Computed values

When Ga2TaTe5 in P-1 is calculated with r2SCAN+rVV10, the E_f is -0.35 eV per atom.
When Co18Ni8Sn in Im-3m is calculated with r²SCAN, the E_f is 0.06 eV per atom.
When Ti2Cr2AlC3 in P63/mmc is calculated with r²SCAN, the E_f is -0.57 eV per atom.
When GaSb3O6 in R3c is calculated with r2SCAN+rVV10, the E_f is -1.51 eV per atom.
When MnGeTe3 in C2/m is calculated with r²SCAN, the E_f is -0.27 eV per atom.
We ran r²SCAN on Ca2PtGeP4 in P1 and found that its E_f is -0.90 eV per atom.
When BaAg4O3 in P4/mmm is calculated with r²SCAN, the E_f is -0.85 eV per atom.
When AuCrSnTe5 in Cmmm is calculated with r2SCAN+rVV10, the E_f is -0.09 eV per atom.
When Pb2TiO3 in Cm is calculated with r2SCAN+U+rVV10, the E_f is -2.10 eV per atom.
We ran r²SCAN on Cu7O6 in P2/m and found that its E_f is -0.67 eV per atom.
We ran HSE on (NH4)3NaLiAl7SnF30 in P1 and found that its E_f is -2.66 eV per atom.
When CsV2Se2 in I4/mmm is calculated with r2SCAN+rVV10, the E_f is -0.97 eV per atom.